Calculated properties

## (11-20)-oriented AlAsCaO surface [P6_3mc], thickness t = 7.8 Å
DFT-HSE06 results
theoretical E_gap: 2.98 eV

## BiIn3Te6 [P2_1/m], isolated sheet, N = 2 layers
rVV10 results
N(E) within ~0.2 eV of EF: 0.192 states/eV per atom

## ZrTiSb2 [P21]
PET-OMat-S (machine-learned potential) results
formation energy: -0.58 eV per atom

## AsInO4 [Cmcm], Pb(In), substitution level 1/8
DFT-PBEsol results
theoretical largest energy gap near the Fermi level: 0.988 eV
theoretical E_LUMO − E_HOMO: 0.000 eV

## LaNRh2Si2 [I4/mmm]
HSE12 results
N(E) within ~0.4 eV of EF: 0.239 states/eV per atom

## Y5GeTe4, (001) film, about 9 Å thick, with Lu for the outermost Y
DFT-PBEsol results
N(E) within ~0.2 eV of EF: 0.440 states/eV per atom

## (110)-oriented PtRh5 surface [P4/mmm], thickness t = 7.6 Å
optB86b-vdW results
N(E) within ~0.2 eV of EF: 1.871 states/eV per atom

## monoclinic fergusonite LuNbO4, Er(Lu), substitution level 1/4
DFT-HSE06 results
remark: doubtful
theoretical largest energy gap near the Fermi level: 5.124 eV
theoretical E_LUMO − E_HOMO: 5.124 eV

## Al4ScTa [F-43m], neutral V(Ta), 24 atoms/cell
DFT-r2SCAN results
mean outward displacement of first-shell atoms from the defect site: 0.035 Å
largest displacement of a host atom: 0.085 Å

## Cs2S2Se [Cmc2_1], As(S), substitution level 1/12
AM05 results
total spin magnetic moment of the cell: 1 μB
maximum site-projected spin moment: 0.261 μB

## Nb4Sn2V [R-3m]
SevenNet-0 (machine-learned potential) results
bulk modulus K: 139 GPa

## beta1-F6K2Th, neutral V(F) (10-fold site), 27 atoms/cell
DD-RSH-CAM results
theoretical largest energy gap near the Fermi level: 8.125 eV
theoretical E_LUMO − E_HOMO: 4.016 eV
total spin magnetic moment of the cell: 1 μB
maximum site-projected spin moment: 0.151 μB

## (110)-oriented Ag2Au7In2 surface [C2/m], thickness t = 18.6 Å
r2SCAN+SOC results
electron work function: 4.48 eV

## NTiV [P3m1]
PET-OMat-S (machine-learned potential) results
c44: 64.82 GPa
Hill-averaged Poisson ratio: 0.304
vL (polycrystal): 7.546 km/s
transverse wave speed cT in a polycrystalline solid: 4.002 km/s
ΘD (elastic): 589.7 K

## (001)-oriented Cu2OTi3 surface [P4_132], thickness t = 8.3 Å
DFT-PBEsol results
N(E) within ~0.2 eV of EF: 1.004 states/eV per atom

## LaPb [I41/amd], (001) surface, 11.0 Å film
r2SCAN+SOC results
electron work function: 2.88 eV